Calculated properties

crystal & system & method & shortest Ni–Si interatomic distance involving the solute [Å] & shortest Ni–Ti interatomic distance involving the solute [Å] & Q_Bader(Ni solute) [e] & volume of the Voronoi polyhedron around the Ni solute [Å3] \\
\hline
Ni substituting for Si at the (011) twin boundary in C54 TiSi2 & most stable site, one solute atom per 1.13 nm², with a the shortest axis and c the longest & r2SCAN meta-GGA & 2.24 & 2.53 & -0.63 & 13.5 \\